Br interstitial migration in zinc telluride (ZnTe) in #216 (zinc-blende, 1+ charge state) was studied in r2SCAN meta-GGA (remark: The final single points moved r2SCAN's barrier by -0.15 eV, so it depends on the k-points, or on which electronic state a run finds), where its Em (3D) equals 0.55 eV.
An Y-site vacancy in diyttrium tritelluride (Y2Te3) in #166 (at the allowed chemical potentials that minimize its formation energy) was studied in r²SCAN+rVV10 with HSE06 band edges (remark: further charges may be stable), where its defect formation enthalpy with the Fermi energy at midgap equals 2.00 eV.
Within r2SCAN meta-GGA, the (01-1) facet of In4Sn3O12 in #1 (outermost layer O, subsurface O and 3 O, from the bulk band edges) is found to have an electron affinity χ of 5.48 eV.
The (112) facet of LaRh2Ga2 in #129 (outermost layer RhGa, subsurface La2Rh2Ga2) was studied in r2SCAN meta-GGA, where its displacement of surface rhodium atoms away from the middle of the slab equals -0.44 Å and its displacement of surface gallium atoms away from the middle of the slab equals -0.08 Å.